{"compound": "intermetallic Hf3ZrRh2", "space_group": "P4mm", "method": "PBEsol", "density of states within about 0.4 eV of the Fermi level [states/eV per atom]": 0.781}
{"compound": "YZn2Ga2", "space_group": "Fmmm", "method": "PBEsol", "volume [Å³ per atom]": 17.5}
{"compound": "Au5AgSb", "space_group": "P4/mmm", "system": "Cd substituting for Sb, 1 in 4", "method": "r2SCAN", "density of states within about 0.4 eV of the Fermi level [states/eV per atom]": 0.334}
{"compound": "HfTaGe", "space_group": "P4/nmm", "system": "(001) surface, 7.4 Å film", "method": "HSE06", "work function [eV]": 2.99}
{"compound": "CdHg5Te6", "space_group": "P1", "system": "neutral Hg-on-Te antisite (site 6 of 6), 24-atom cell, from the pure elements", "method": "HSE06", "remark": "doubtful: it includes the strain energy of another functional's geometry", "defect formation energy [eV]": 1.67}
{"compound": "Hf2WSi2", "space_group": "P4/mbm", "system": "(100) surface, 9.9 Å film", "method": "r2SCAN+SOC", "density of states within about 0.2 eV of the Fermi level [states/eV per atom]": 0.637}
{"compound": "Ta3Mo", "space_group": "Fm-3m", "system": "neutral Ta vacancy (next to 8 Ta), 32-atom cell, Ta-rich", "method": "TPSS", "remark": "doubtful: it includes the strain energy of another functional's geometry", "defect formation energy [eV]": 2.95}
{"compound": "intermetallic MnRuIn2Sn2", "space_group": "P4212", "method": "r2SCAN", "density of states within about 0.4 eV of the Fermi level [states/eV per atom]": 0.499, "spin polarisation near the Fermi level [%]": -19.36, "largest spin moment on one atom [μB]": 3.426}
{"compound": "PtCu3", "space_group": "Pm-3m", "system": "Mn substituting for Pt, 1 in 8", "method": "r2SCAN", "lattice constant a [Å]": 3.682, "mean distance from the doped site to its 12 nearest neighbours [Å]": 2.595, "change in volume per atom [%]": -0.092}
{"compound": "In3Al2P3Sb2(010) surface", "space_group": "Cm", "system": "6.3-Å-thick slab", "method": "vdW-DF2", "remark": "doubtful: it includes the strain energy of another functional's geometry", "surface energy [J/m²]": 0.53}
{"compound": "LaFI2", "system": "lanthanum-site yttrium (Y_La) in a sheet, substituted fraction x = 1/9", "method": "r2SCAN", "ionization potential [eV]": 6.79}
{"compound": "Ca2Al2O5", "space_group": "Ima2", "system": "Ga substituting for Al (6-fold site), 1 in 8", "method": "AM05", "remark": "doubtful: it includes the strain energy of another functional's geometry", "substitution energy [eV]": 2.94}
{"compound": "HgAsP(11-20) surface", "space_group": "R3m", "system": "5.1-Å-thick slab", "method": "HISS", "ionization potential [eV]": 4.78}
{"compound": "SrS3", "system": "(100) film, about 13 Å thick, with Te for the outermost S", "method": "vdW-DF-cx", "electron affinity [eV]": 4.04}
{"compound": "KCuO2 (potassium cuprate(III))", "system": "(100) film, t ≈ 9 Å, outermost K atoms replaced with Rb", "method": "PBEsol", "mean distance to the nearest neighbour [Å]": 2.017, "height between the outermost atoms [Å]": 7.098, "distance from a replaced site to the nearest atom of the rest of the film [Å]": 2.586}
{"compound": "scotlandite (lead(II) sulfite)", "system": "(010) slab, 8.0-Å-thick slab", "method": "revTPSS", "ionization potential [eV]": 5.97}
{"compound": "calcium rhodium aluminum silicide Ca2Rh4AlSi3", "space_group": "C222", "system": "silicon-site indium (In_Si) (4-fold site), substituted fraction x = 1/9", "method": "r2SCAN+SOC", "density of states within about 0.4 eV of the Fermi level [states/eV per atom]": 0.405}
{"compound": "manganese zirconium tungsten oxide Mn2ZrWO8", "space_group": "Cmmm", "system": "(010) slab, 3.5-Å-thick slab", "method": "r2SCAN+rVV10", "remark": "not the ground state", "electron affinity [eV]": 6.01}
{"compound": "ZnWO4", "space_group": "P21/c", "system": "(010) surface, 9.3 Å film", "method": "WC", "electron affinity [eV]": 4.46}
{"compound": "indium gallium aluminum nitride In2Ga2Al3N7", "space_group": "R3m", "method": "HSE06", "computed widest gap near the Fermi level [eV]": 2.001, "computed gap between filled and empty levels [eV]": 2.001}
{"compound": "intermetallic TiPt2Zn2(001) surface", "space_group": "C2/m", "system": "4.4-Å-thick slab", "method": "PET-OMat-S (machine-learned potential)", "surface energy [J/m²]": 1.25}
{"compound": "chromium titanium hafnium nitride CrTiHfN3", "space_group": "Cm", "method": "PBEsol", "lattice constant a [Å]": 10.04, "lattice constant b [Å]": 3.048, "lattice constant c [Å]": 8.548}
{"compound": "Sr4Pb4S4Te3Se", "space_group": "R3m", "method": "LC-ωPBE", "computed band gap [eV]": 6.42}
{"compound": "intermetallic Sr2CaPt7Al2", "space_group": "C2/m", "system": "aluminum-site zinc (Zn_Al), substituted fraction x = 1/6", "method": "MACE-MPA-0 (machine-learned potential)", "substitution energy [eV]": 1.05}